Fe2Co3Pd3 (R-3m), on the lattice of Fe2Co3Ni3 by PW91 => theoretical band gap 0.00 eV
VAl (P4/mmm) by WC => density of states within about 0.2 eV of the Fermi level 0.723 states/eV per atom, mean Fermi velocity 3.576 10⁵ m/s
Au₃Ag₄In₅ (Cm), -1.5% biaxial strain in the (010) plane by DFT-PBEsol => volume 19.3 Å³ per atom
LiCd2 (P6/mmm) by PBE+D3(BJ) (remark: without LO-TO splitting) => highest zone-center phonon frequency 218 cm⁻¹
BaAl₂TiO₆ (P4/mmm), on the lattice of BaAl2HfO6 by DFT-PBEsol => mean electron effective mass 0.93 electron masses
Mn₂Pb₃O₈ (C2) by PBE+U => formation energy -1.50 eV per atom
ordered Sc₀.₅In₀.₂₅Al₀.₂₅N (R3m) by PET-MAD-S 1.6 (machine-learned potential) (remark: without LO-TO splitting) => highest zone-center phonon frequency 722 cm⁻¹
IrNbS (Pmn21) by DFT (LDA) => hole mass (harmonic mean over directions) 0.444 m_e
orthorhombic SrNi₂P₂ by DFT-PBE => volume 16.5 Å³ per atom
BP (R3̄m) by r²SCAN+D3(BJ)+SOC => bulk modulus 171 GPa [expt.: BP (F-43m): bulk modulus = 173 GPa]
TiTaGeSi₃ (C2) by DFT-PBEsol => density of states within about 0.2 eV of the Fermi level 0.277 states/eV per atom
Mn₂Ir₄HgGe (R3̄m), -1.5% biaxial strain in the (0001) plane by DFT-PBEsol => density of states within about 0.2 eV of the Fermi level 0.580 states/eV per atom, spin polarisation near the Fermi level 85.99 %, largest spin moment on one atom 3.389 μB
InAlO₃ (R32) by GW (G0W0@PBE) => theoretical band gap 4.29 eV
NbW (Pm3̄m), at 12 GPa by DFT-PBE => volume 16.2 Å³ per atom
ordered MoSSe₀.₅Te₀.₅ (P3m1) by rev-vdW-DF2 => theoretical band gap 0.36 eV
MoSeTe, 2D form by DFT (LDA) => ionization potential 5.24 eV